Calculated properties

PBEsol predicts that the (110) surface of L10 PdAu (space group P4/mmm) (8.0 Å film) has a mean NN distance of 2.787 angstrom, an extent of the slab's atomic coordinates along the surface normal of 6.041 angstrom and a separation of the closest pair of atoms of 2.773 angstrom.
r2SCAN gives a neutral S vacancy (site 3 of 3) in Cd2Zn2S3Se (space group Pm) (32-atom cell, from the pure elements) an E_form of 2.42 eV.
mBJ predicts that GeSiO4 (space group P21) has a calculated VBM–CBM gap of 6.66 eV.
vdW-DF-C09 predicts that a neutral Ge vacancy (site 1 of 2) in HfZrGe2O8 (space group I-4) (24-atom cell, from the pure elements) (remark: doubtful: it includes the strain energy of another functional's geometry) has an E_form of 10.80 eV.
LDA predicts that a sheet of alpha-SnO (space group P4/nmm) (1 layer) has a calculated minimum direct energy gap of 3.065 eV. Measurements on bulk SnO (P4/nmm) find a smallest direct gap of 2.27 eV.
PBEsol predicts that the (100) surface of orthorhombic ordered GaP0.4As0.6 (space group Imm2, no. 44) (7.9 Å film) has a mean NN distance of 2.367 angstrom, an extent of the slab's atomic coordinates along the surface normal of 6.535 angstrom and a separation of the closest pair of atoms of 2.325 angstrom.
r2SCAN gives the (010) surface of AuCuSb (space group Pmm2) (10.5 Å film) a D(E) averaged from about 0.2 eV below to about 0.2 eV above E_F of 0.351 states/eV per atom.
PBEsol predicts that an atomically thin sheet of indium monoselenide has an E_vac − E_CBM of 3.72 eV.